DFT results

Within r2SCAN on r2SCAN+rVV10 geometries, a surface W atom (bonded to 2 O and 10 W, and to In of the adsorbate; 1.2 Å below the adsorbate-free surface's top heavy atom) beside the adsorbed product of the step InMe3 → InMe2* + Me* on W(110), with half a layer of O in threefold hollows (2×1) (coverage 0.88 per nm²) (remark: the product may have lower forms) is found to have an initial-state Bader charge of W (no core hole) of 0.60 e and a Bader charge of W with the core hole (hole charge included) of 0.03 e.